DFT results

PET-OMat-S (machine-learned potential) run on Ni4Ru (space group Immm, #71) finished: average volume per atom = 11.4 Å³ per atom
PET-OMAD-S (machine-learned potential) run on InScSr (100) (space group P4/nmm, #129), 4.9 Å film finished: specific surface energy = 0.76 J m⁻²
rev-vdW-DF2 run on Cr5V (010) (space group Cmmm, #65), 18.0 Å film (remark: doubtful: it includes the strain energy of another functional's geometry) finished: specific surface energy = 3.55 J m⁻²
HSE06 run on 4H-CSi (10-10), 10.7 Å film, hydrogen-capped finished: EA = 1.97 eV
r²SCAN run on GaInN3Sc (space group Cc, #9), Ti_Sc, 1 in 6 finished: cell length a = 10.26 Å, lattice parameter b = 5.912 Å, lattice constant c = 5.393 Å, average distance from the impurity site to the 4 nearest atoms = 1.954 Å, ΔV_atom/V_atom = -0.140 %
TM run on Al8Mn4Y (space group I4/mmm, #139), Y_Al[0] (12-fold site), 26-atom cell, from the pure elements (remark: doubtful: it includes the strain energy of another functional's geometry) finished: E_f = 2.86 eV
r²SCAN run on HfCuGeSi (space group P4/nmm), (101) surface, 10.3 Å film finished: electronic DOS in a window of about ±0.2 eV centered on the Fermi energy = 0.412 states/eV per atom
r²SCAN run on CInNbTa (space group P-6m2, #187) finished: average volume per atom = 15.7 Å³ per atom
PBEsol+SOC run on O4UY (space group I41/amd, #141) (remark: doubtful) finished: electronic DOS in a window of about ±0.4 eV centered on the Fermi energy = 0.780 states/eV per atom, maximum local spin moment = 0.653 Bohr magnetons, largest orbital moment magnitude on any atom = 0.937 Bohr magnetons
HSE12s run on Ge2Si7Sn3 (space group Cm, #8), Al_Sn (next to 3 Si and 1 Sn), 16.7% Al finished: electronic DOS in a window of about ±0.4 eV centered on the Fermi energy = 0.087 states/eV per atom
HSE06+D3 run on GeSbTe3 (space group R-3, #148) finished: average volume per atom = 32.7 Å³ per atom
GGA-PBEsol run on inverse Heusler AlCoFe2, Si_Al, 1 in 8 (remark: doubtful: the average over energy may be far from the value at the Fermi level itself, and can even change the other way) finished: spin polarisation in the vicinity of the Fermi level = -0.66 %